Simulation summary

Compound & Symmetry & Theory & Result \\
\hline
Ga6Zr2Sc & P6/mmm, hexagonal & r²SCAN & field gradient Vzz (Sc) -0.57 ×10²¹ V/m²; field gradient's asymmetry (Sc) 0.00; quadrupole coupling size (Sc) 3.05 MHz; highest NQR line (Sc) 0.654 MHz; field gradient Vzz (Zr) -1.72 ×10²¹ V/m²; field gradient's asymmetry (Zr) 0.00 \\
Sn3Ag5Ba2 & Ibam, orthorhombic & r²SCAN & field gradient Vzz (Ba) 3.65 ×10²¹ V/m²; field gradient's asymmetry (Ba) 0.31; quadrupole coupling size (Ba) 20.8 MHz; highest NQR line (Ba) 10.6 MHz \\
La2FeAl3 & P63/mmc & r²SCAN & field gradient Vzz (Al) -1.70 ×10²¹ V/m²; field gradient's asymmetry (Al) 0.91; quadrupole coupling size (Al) 6.03 MHz; highest NQR line (Al) 1.62 MHz \\
Pd8V2Nb & C2/m, monoclinic & r²SCAN & field gradient Vzz (Nb) -1.96 ×10²¹ V/m²; field gradient's asymmetry (Nb) 0.91; quadrupole coupling size (Nb) 15.2 MHz; highest NQR line (Nb) 2.35 MHz; field gradient Vzz (V) -0.84 ×10²¹ V/m²; field gradient's asymmetry (V) 0.85 \\